Crystal  System  Method  Remark  Segregation energy from the film center, negative if favorable [eV per Mg]
unsupported 7-cation-layer slab model of the (0001) surface of α-Al₂O₃ (corundum, R-3c)  4.8 × 4.8 × 13.0 Å indexing cell, p(2×2), bare, 2 Mg_Al with 1 V_O per 78 Å² cell, dopants in the sub-surface cation layer  r²SCAN on r²SCAN+rVV10 geometries  the same calculation in r2SCAN+rVV10 missed its lab check  -0.105
isolated ZnO(0001) slab of 7 cation planes built from the P6_3mc wurtzite phase  2 × 2, OH⁻ and H⁺ adsorbed on the positive and negative faces respectively, 2 of each per cell, 1 Mg for Zn per 36 Å² cell in the outermost cation layer on the negative side  one-shot HSE06 on r²SCAN+rVV10 orbitals and geometries  the same calculation in r2SCAN+rVV10 missed its lab check  0.046